First-principles data

When the band of the bend of OH bonded to two Hf (the 2nd highest in wavenumber of 5 such; one mode per cell) at the reacting site before the step O-H* + MoO2Cl2 → O-MoO2Cl* + HCl on OH-terminated amorphous HfO2 (6.7 OH nm⁻²) (in-plane cell area of 1.2 nm²) is calculated with rev-vdW-DF2 (remark: not checked against measurements; one small patch, and a learned potential made the glass), the absolute IR intensity A per cell (E-field perpendicular to the surface) is 23 km/mol.
We ran PBEsol on the band of the Si-C stretch of CH3 bonded to Si (mixed with the rock of CH3 bonded to Si; the higher in wavenumber of 2 such; one mode per cell) at the reacting site after the step SiMe3* → SiMe2* + Me* (earlier: SiMe3(NMe2) dissociates at its bond to NMe2) on bare Ru(0001) surface (in-plane cell area of 1.0 nm²) (remark: such values missed their lab check in r2SCAN+rVV10; the product may have lower forms) and found that its harmonic frequency is 637 cm⁻¹.
We ran r²SCAN with semicore states on an O atom (bonded to 2 Ga and 1 Zn at 1.82 to 2.00 Å) in amorphous In-Ga-Zn-O (In:Ga:Zn = 1:2:1) (defect-free, melt-quenched sample 6) (remark: such values missed their lab check; a learned potential made the glass) and found that its ¹⁷O quadrupolar coupling constant C_Q is 4.95 MHz.
We ran r²SCAN on Ge at the coincidence interface of Mo(110) with N-terminated TiN(111) (substituting on the most compressed Mo site, one solute atom per 0.98 nm², matched at 14:13 surface cells, rotated by 0.8°, TiN strained by 0.2% and -2.7%) (remark: not checked against measurements; an idealized interface, with no sites tried inside the TiN) and found that its energy of the segregated solute minus that of the solute on a substitutional site in bulk Mo is 1.96 eV.
When a free-standing (01-11) film of 6 cation layers cut from hexagonal (P-3m1) La2O3 (indexed on a 3.9 × 3.9 × 6.1 Å cell, 2×1 cell, with 8 H2O taken up on each face per 55 Å² cell) is calculated with r²SCAN+rVV10 (remark: not checked against measurements; some molecules are loosely bound and turn easily; sensitive to the arrangement of H; the k-mesh can miss a band edge), the Eea relative to the bulk conduction-band edge (mean of both sides) is 0.92 eV.
We ran r²SCAN+rVV10 on the band of the C-H stretch of CH2 bonded to C and N (the higher in wavenumber of 2 such; one mode per cell) at the reacting site after the step Ge-H* + Hf(NEtMe)4 → Ge-NEtMe* + HfH(NEtMe)3 on H–Ge(100)(2×1) with one Ge–H bond per dimer atom (in-plane cell area of 1.3 nm²) (remark: not checked against measurements; the product may have lower forms) and found that its absolute IR intensity A per cell (E-field perpendicular to the surface) is 5.0 km/mol.
We ran harmonic transition-state theory on RPBE//rev-vdW-DF2 on the reaction TaCp2N* → TaCp2* + N* on N-terminated ε-TaN(10-11) (remark: an adsorbate's ring lies on the surface, and has nearly left its metal; the saddle has no imaginary mode on a rigid slab; the barrier may be far too high, as the path may not begin at the reactant's lowest pose) and found that its log₁₀ of the forward rate constant kf (s⁻¹) at 200 °C is -7.9, its log₁₀ of the forward rate constant kf (s⁻¹) at 300 °C is -4.4 and its log₁₀ of the forward rate constant kf (s⁻¹) at 400 °C is -2.0.
When P63mc 4H-SiC with 6.25% Tl occupancy of the C sublattice (3.0×10²¹ cm⁻³) (uncharged dopants in a regular array, each on a hexagonal site next to 4 silicon atoms, r2SCAN lattice as before doping, 3m symmetry at the dopant, SOC ignored) is calculated with r²SCAN (remark: not checked against measurements; the structure may be peculiar to so small a cell; another form is close in energy, and other methods may prefer it; the conduction band edge is ill-defined), the doping-induced energy shift of the fourth-lowest CBM-derived level is 0.426 eV and the relative spectral weight of the fourth-lowest level of the split CB edge is 23 %.
We ran r²SCAN with HSE06 band edges on interstitial N in Zn2SnO4 (space group P4122) (in the growth that favours it most, with chemical potentials relative to the elements of -1.03 eV for N) (remark: a lower state may be missing; an unsure finite-size correction; not checked against measurements) and found that its formation energy (charge +3, Fermi level at VBM) is 0.94 eV.
We ran r²SCAN + transition-state theory on H at an interstitial site in amorphous In-Ga-Zn oxide (In:Ga:Zn = 3:2:1 at. ratio) (174-atom supercell, sample 5) (remark: a learned potential made the glass; the activation energy is too high, to judge by measurements) and found that its log10 of the defect diffusivity in cm²/s, charge +1, 100 °C is -14.4, its log10 of the defect diffusivity in cm²/s, charge +1, 200 °C is -12.0 and its log10 of the defect diffusivity in cm²/s, charge +1, 300 °C is -10.3.
When the aqueous cleavage of the Si-O bond of Si(OH)3-OSi(OSiH3)3 (a cluster model of SiO2) by HF2⁻ (3 further explicit waters, etchant at 1 mol/L, an alternative to the lowest path found, associative path) is calculated with r²SCAN-D4/SMD//B3LYP-D4 (remark: this method missed its lab check), the ΔG‡ at 25 °C (maximum rise in G from the reactants or any prior minimum) is 37.4 kJ/mol.
We ran PBEsol ΔSCF on r²SCAN+rVV10 geometries on a surface O atom (bonded to 3 In, and to Ti of the adsorbate; 0.5 Å below the adsorbate-free surface's top heavy atom; O-In 2.13 to 2.22 Å, O-adsorbate Ti 2.46 Å) beside reacted TiCl4 (split into Cl3Ti (on In and O) and Cl (on In)) on bare bixbyite In2O3(111) (coverage 0.56 per nm²) (remark: its lab check passed, but had no case like this; other products may be lower) and found that its binding energy Eb of the oxygen 1s level with respect to the vacuum level of the surface without adsorbates (calibrated to one measured line) is 535.14 eV and its O 1s chemical shift referenced to the substrate's own O 1s line is 0.03 eV.
When a complex of B replacing Al and B replacing Al in wurtzite AlN (charge +1, spin 1/2, about C1 symmetry, nucleus: N with 1 B at 1.66 Å and 3 Al at 1.93 to 1.95 Å, 2.49 Å from the atom with the most spin) is calculated with PBEsol on HSE06 geometries, the isotropic ¹⁴N hfcc is 13.4 MHz, the nitrogen-14 anisotropic hyperfine parameter (A∥ − a)/2 is 5.61 MHz, the ¹⁴N nuclear quadrupole coupling constant is 1.55 MHz and the integrated spin magnetization in the atom's Voronoi volume is 0.107 electrons.
When the intermediate in the aqueous cleavage of the Si-O bond of Si(OSiH3)2F-OSiH3 (a cluster model of SiO2) by acetic acid (3 further explicit waters, etchant at 1 mol/L, associative path; at this point: adduct) is calculated with B3LYP-D4/C-PCM, the interatomic distance r(Si-O) for the bond to the departing group is 1.653 Å.
When the recoil ejection of AlBr from the surface of initially bare Al(110), then modified (added Br: 4.4 per nm²) (kick along the outward normal to the group AlBr as a whole, which has 7 Al-Al bonds to the surface and whose Al lies 2.31 Å below the highest atom, 0.90 nm² cell at 0 K) is calculated with r²SCAN, the ⟨d(Al-Al)⟩ to the surface before the kick is 2.82 Å, the Al-Br bond distance internal to the group, pre-kick is 2.31 Å, the group Bader charge q_Bader before recoil is -0.10 e, the Bader effective charge of the struck aluminum atom before momentum transfer is 0.67 e and the avg. Bader charge (bonded Al neighbors, pre-kick) is 0.08 e.
We ran r²SCAN+rVV10 on the reaction Si-O + H2S → Si-SH + H-O of one molecule with one Si-O bond in amorphous SiO2 (OH/Si = 1/6, modeled as Si36O75H6) (one site picked for a low TS, d(Si–O) = 1.63 Å, CN(attacked Si) = 4 O, CN(leaving O) = 2 Si, θ(Si–O–Si) = 136°, pre-reactive complex) (remark: the glass is a bond-switching model) and found that its distance between the attacked Si and the leaving O is 1.63 Å, its distance between the attacked Si and the S of the molecule is 4.28 Å, its separation between the incoming molecule's S and the transferred H is 1.34 Å and its distance between the leaving O and the transferred H is 2.71 Å.
We ran rev-vdW-DF2 on the reaction ScCp3* → ScCp2* + (Cp)* on Al/Sc-terminated Al3Sc(111) precovered with 2.5 (Cp) per nm² (in-plane cell area 2.03 nm²) (remark: this method missed its lab check on clean surfaces' barriers; the surface itself rearranges; an adsorbed state may be short-lived; only an estimate, as no saddle converged) and found that its Ea from the adsorbed reactant is 0.77 eV.
We ran ωB97M-V/C-PCM//B3LYP-D4 on the wet-chemical oxidation of the Ge-Ge bond in a Ge(OH)F2-GeH3 cluster representing germanium by aqueous PAA (peracetic acid) (microsolvated by 3 additional H2O, c(etchant) = 1 mol/L, oxidation in multiple steps) (remark: this method missed its lab check; B3LYP-D4 and ωB97M-V disagree, so the saddle may be misplaced; ωB97M-V's barriers for Ge and SiGe are far above those from measured etch rates) and found that its ΔG‡ at 25 °C (maximum rise in G from the reactants or any prior minimum) is 99.7 kJ/mol and its log10(k_Eyring/s⁻¹) per bond at 25 °C with 1 mol/L etchant is -4.7.
We ran r²SCAN on HSE06 geometries on a complex of Al replacing Si and Mg replacing Si in 4H-SiC (4H polytype, charge -1, spin 1, on the hexagonal site of Si and the quasi-cubic site of Si, about Cs symmetry, nucleus: C with 3 Si at 1.85 to 1.86 Å and 1 Al at 1.99 Å, 3.01 Å from the atom with the most spin) and found that its integrated spin magnetization in the atom's Voronoi volume is 0.072 electrons.
We ran ωB97X-D3(BJ) on the insertion BBr3(g) + SiF2(g) → BBr2SiBrF2(g) and found that its B–Br distance in the product (broken bond) is 3.40 Å, its Mayer's bond order for the ruptured boron-bromine bond in the reaction product is 0.04, its interatomic distance R(B-Si) of the newly created bond in the product is 2.00 Å, its Mayer bond order (MBO) of the newly formed B–Si bond in the product is 0.91, its interatomic distance R(Si-Br) of the newly created bond in the product is 2.19 Å and its Mayer bond order (MBO) of the newly formed Si–Br bond in the product is 1.22.
We ran LDA on the layered Ruddlesden-Popper perovskite Sr4Hf3O10 ((001)-oriented film under -2% biaxial strain, space group P21/c, axes of the ideal Ruddlesden-Popper cell with a ≤ b) (remark: the same calculation in PBEsol on the r2SCAN+rVV10 structure missed its lab check; the Ruddlesden-Popper cell can't hold tilts that may lower it) and found that its electronic contribution to the permittivity along a is 4.30, its high-frequency dielectric constant along b is 4.30 and its electronic (ion-clamped) permittivity along c is 4.36.
We ran LDA on an AbbA BaC-stacked antiparallel bilayer of CdI2-type ZnCl2 on GaS (stacking order: bottom → top, anions: uppercase, in-plane lattices: strained to match) (remark: not checked against measurements) and found that its spacing of the atomic planes bounding the van der Waals gap is 3.031 Å, its potential step (top vacuum minus bottom vacuum) is 91.6 mV, its frequency of the shearing vibration between rigid layers is 16.5 cm⁻¹ and its interlayer breathing mode of rigid layers is 33.5 cm⁻¹.
We ran r²SCAN on a complex of La replacing Zr and Y replacing Zr in HfZrO4 (space group Pc) (0 charge state, polar o-phase, Hf and Zr ordered on alternate (001) planes) and found that its Bader charge on a single O atom at 5.7 Å from the defect centre is -1.33 e.
We ran rev-vdW-DF2 on a pseudomorphic Mg film on the bare cubic TaN(100) surface (remark: the same calculation in r2SCAN+rVV10 missed its lab check on wetting; depends on the slab's thickness, as the crystal is unstable; a layer relaxed to another structure in this method; includes a change of the substrate itself; a soft, vacancy-free slab, unlike the real crystal) and found that its ΔE per atom for adding monolayer 2 from unstrained bulk metal is 0.11 eV.